Simulation summary

Q: What does r2SCAN meta-GGA give for a Zn atom (bonded to 4 O; 2.66 Å from the defect) at interstitial H (charge -1; as H on metal; nearest metals Ga at 1.6 Å, Zn at 1.8 Å, Zn at 2.5 Å, Ga at 2.6 Å and Zn at 2.7 Å) in InGaZnO4 (amorphous, quench rate = 3 K/ps) (remark: such values missed their lab check; a learned potential made the glass; usually not the lowest form at this charge)?
A: The ⁶⁷Zn quadrupole coupling C_Q (eQV_zz/h) is -27.2 MHz and the EFG tensor asymmetry is 0.46.